Calculated properties

Compound, Symmetry, Theory, Stiffness coefficient c11 [GPa], Stiffness coefficient c12 [GPa], Stiffness coefficient c13 [GPa], Stiffness coefficient c22 [GPa], Stiffness coefficient c23 [GPa], Stiffness coefficient c33 [GPa]
intermetallic Mg8PdAu2, "C2/m, #12", r²SCAN, 87.4, 35.2, 40.3, 119, 51.9, 101